Simulation summary

At the r²SCAN+rVV10 level, Cs2Cd2S3 (cesium cadmium sulfide) (C2/m, No. 12) shows a NN Cd–S separation of 2.46 Å and a NN Cs–S separation of 3.37 Å. According to DFT-r2SCAN, BaPtSnGe2 (barium platinum tin germanide) (I4mm, No. 107) has a NN Pt–Ge separation of 2.55 Å, a NN Pt–Sn separation of 2.71 Å and a NN Ba–Ge separation of 3.50 Å.